When MoSb2 in C2/m, No. 12 is calculated with r2SCAN+rVV10, the ΔE_f is 0.0 eV atom⁻¹.

When HfZrO4 in I-4m2 is calculated with r2SCAN, the ΔE_f is -3.7 eV atom⁻¹.

We ran r2SCAN on MnCu5AgBe3 in P4mm and found that its ΔE_f is 0.0 eV atom⁻¹.

When NbHf2CoS6 in R-3, No. 148 is calculated with r2SCAN, the ΔE_f is -1.4 eV atom⁻¹.

When CuGeAsSe in R3m, No. 160 is calculated with r2SCAN, the ΔE_f is -0.2 eV atom⁻¹.

When TiCdCu2Se4 in Pmn21, No. 31 is calculated with HSEsol, the ΔE_f is -0.7 eV atom⁻¹.

We ran HSE06 on SiAs2O7 in P63/m and found that its ΔE_f is -1.6 eV atom⁻¹.

We ran r2SCAN on Zn2NdSi2 in I4/mmm, No. 139 and found that its ΔE_f is -0.4 eV atom⁻¹.

When Ac2O3 in P-3m1 is calculated with r2SCAN, the ΔE_f is -3.6 eV atom⁻¹.

When GaInMgTe2Se2 in C2, No. 5 is calculated with r2SCAN, the ΔE_f is -0.8 eV atom⁻¹.

We ran r2SCAN+rVV10 on GaBiGe2Te6 in R3, No. 146 and found that its ΔE_f is -0.2 eV atom⁻¹.

When HfCaAs2 in R-3m, No. 166 is calculated with r2SCAN, the ΔE_f is -1.4 eV atom⁻¹.

We ran r2SCAN+rVV10 on Li2BaS2 in I4/mmm and found that its ΔE_f is -1.9 eV atom⁻¹.

We ran r2SCAN+rVV10 on W2NaSbO8 in P-1, No. 2 and found that its ΔE_f is -2.1 eV atom⁻¹.

We ran r2SCAN on WTa6 in Cmmm, No. 65 and found that its ΔE_f is 0.1 eV atom⁻¹.

We ran r2SCAN+rVV10 on Sc5SiTe5 in C2/m and found that its ΔE_f is -1.3 eV atom⁻¹.